Calculated properties

DFT (r2SCAN) predicts that a Ga atom (bonded to 4 O; 3.27 Å from the defect) at an O vacancy (charge 0; the missing O was bonded to 3 Ga; nearest metals Ga at 1.6 Å, Ga at 1.8 Å, Ga at 2.1 Å, Ga at 3.1 Å and Ga at 3.3 Å) in Ga2O3 in the amorphous state (remark: such values missed their lab check; a learned potential made the glass) has a nuclear quadrupole coupling constant C_Q of ⁷¹Ga of 18.1 MHz and an asymmetry η_Q of the quadrupole coupling tensor of 0.86. HSE06 on r2SCAN geometries gives a Ga atom (bonded to 4 O; 3.66 Å from the defect) at an O vacancy holding one H (charge -1; as H on metal; the missing O was bonded to 2 Ga and 1 Zn; nearest metals Ga at 1.2 Å, Ga at 1.8 Å, Zn at 2.1 Å, Ga at 3.4 Å and Ga at 3.7 Å) in amorphous Ga-Zn oxide (Ga:Zn = 1:1) (remark: such values missed their lab check; a learned potential made the glass; metals trap two of the electrons) a nuclear quadrupole coupling constant C_Q of ⁷¹Ga of -21.2 MHz. HSE06 on r2SCAN geometries gives a Ga atom (bonded to 4 O; 2.89 Å from the defect) at an O vacancy holding one H (charge +1; as H on metal; the missing O was bonded to 2 Ga and 1 Zn; nearest metals Ga at 1.7 Å, Ga at 2.2 Å, Zn at 2.7 Å, Ga at 2.9 Å and Ga at 3.5 Å) in amorphous oxide with a metal composition of In:Ga:Zn = 1:4:1 (remark: such values missed their lab check; a learned potential made the glass) a nuclear quadrupole coupling constant C_Q of ⁷¹Ga of -18.2 MHz. HSE06 on r2SCAN geometries gives a Ga atom (bonded to 4 O; 3.63 Å from the defect) at interstitial H (charge -1; as a hydroxyl; nearest metals Ga at 2.2 Å, Ga at 2.3 Å, In at 2.7 Å, Ga at 3.3 Å and Ga at 3.6 Å) in amorphous In-Ga oxide (In:Ga = 1:5) (remark: such values missed their lab check; a learned potential made the glass; the structure isn't a minimum in HSE06; it may ionize in a larger cell; metals trap two of the electrons, and in HSE06 such forms are almost never as stable as charge +1) a nuclear quadrupole coupling constant C_Q of ⁷¹Ga of -16.2 MHz. LAK on r2SCAN geometries gives a Ga atom (bonded to 4 O; 3.54 Å from the defect) at interstitial H (charge -1; as a hydroxyl; nearest metals Zn at 2.4 Å, Ga at 2.4 Å, Ga at 2.4 Å, Zn at 2.5 Å and Ga at 2.6 Å) in amorphous Ga-Zn oxide (Ga:Zn = 2:1) (remark: such values missed their lab check; a learned potential made the glass; metals trap two of the electrons; includes a lasting rearrangement of the glass; the sign means little, as η is near 1) a nuclear quadrupole coupling constant C_Q of ⁷¹Ga of 13.9 MHz. HSE06 on r2SCAN geometries gives a Ga atom (bonded to 5 O; 3.92 Å from the defect) at interstitial H (charge -1; as H on metal; nearest metals Ga at 1.5 Å, Ga at 2.5 Å, Ga at 2.8 Å, Ga at 2.9 Å and Ga at 2.9 Å) in amorphous GaZnO_x (Ga/Zn = 5/1) (remark: such values missed their lab check; a learned potential made the glass; usually not the lowest form at this charge; includes a lasting rearrangement of the glass) a nuclear quadrupole coupling constant C_Q of ⁷¹Ga of -13.0 MHz. LAK on r2SCAN geometries predicts that a Ga atom (bonded to 4 O; 3.35 Å from the defect) at interstitial H (charge +1; as a hydroxyl; nearest metals Ga at 2.3 Å, Ga at 2.7 Å, In at 2.7 Å, Ga at 2.8 Å and Ga at 2.9 Å) in amorphous In-Ga oxide (In:Ga = 1:2) (remark: such values missed their lab check; a learned potential made the glass; includes a lasting rearrangement of the glass) has a nuclear quadrupole coupling constant C_Q of ⁷¹Ga of -8.8 MHz. LAK on r2SCAN geometries predicts that a Ga atom (with a share of the trapped electrons; neighbours O at 1.96, 1.96 and 1.99 Å; nearest metal Zn at 2.32 Å; 2.84 Å from the defect) at interstitial H (charge -1; as a hydroxyl; nearest metals In at 2.6 Å, Ga at 2.8 Å, In at 2.9 Å, Ga at 3.0 Å and In at 3.1 Å) in amorphous oxide with a metal composition of In:Ga:Zn = 2:3:1 (remark: such values missed their lab check; a learned potential made the glass; metals trap two of the electrons, and in HSE06 such forms are almost never as stable as charge +1; includes a lasting rearrangement of the glass) has a nuclear quadrupole coupling constant C_Q of ⁷¹Ga of -32.8 MHz and an asymmetry η_Q of the quadrupole coupling tensor of 0.50. HSE06 on r2SCAN geometries predicts that a Ga atom (bonded to 4 O; to 5 O without the defect; 2.42 Å from the defect) at an O vacancy (charge +2; the missing O was bonded to 1 In, 2 Ga and 1 Zn; nearest metals In at 2.3 Å, Ga at 2.3 Å, Ga at 2.4 Å, Zn at 2.9 Å and Ga at 3.0 Å) in amorphous oxide with a metal composition of In:Ga:Zn = 3:2:1 (remark: such values missed their lab check; a learned potential made the glass) has a nuclear quadrupole coupling constant C_Q of ⁷¹Ga of 34.0 MHz. DFT (r2SCAN) gives a Ga atom (neighbours O at 1.86, 1.90 and 1.90 Å; H at 1.54 Å; nearest metal Ga at 3.16 Å; 1.54 Å from the defect) at an O vacancy with one H 2.3 Å away (charge -1; as H on metal; the missing O was bonded to 1 In and 2 Ga; the metals nearest to the vacant site are Ga at 1.5 Å, Zn at 1.6 Å, Zn at 2.3 Å, Ga at 2.5 Å and Ga at 3.0 Å) in InGaZnO4 in the amorphous state (remark: such values missed their lab check; a learned potential made the glass; metals trap two of the electrons, and in HSE06 such forms are almost never as stable as charge +1) a nuclear quadrupole coupling constant C_Q of ⁷¹Ga of -27.2 MHz and an asymmetry η_Q of the quadrupole coupling tensor of 0.35. HSE06 on r2SCAN geometries predicts that a Ga atom (bonded to 5 O; to 4 O without the defect; 3.45 Å from the defect) at interstitial H (charge -1; as H on metal; nearest metals Ga at 1.6 Å, In at 2.1 Å, In at 2.6 Å, In at 3.2 Å and In at 3.5 Å) in amorphous InGaO_x (In/Ga = 2/1) (remark: such values missed their lab check; a learned potential made the glass; usually not the lowest form at this charge) has a nuclear quadrupole coupling constant C_Q of ⁷¹Ga of -8.9 MHz.